{"compound": "CaY3Sb4", "space_group": "P2/c", "method": "r²SCAN+rVV10", "average Ca Bader charge [e]": 1.40, "average Y Bader charge [e]": 1.74, "average Sb Bader charge [e]": -1.65}
{"compound": "IrOsP2Rb", "space_group": "I-4m2", "method": "r²SCAN", "average Rb Bader charge [e]": 0.80, "average Os Bader charge [e]": -0.03, "average Ir Bader charge [e]": -0.37, "average P Bader charge [e]": -0.20}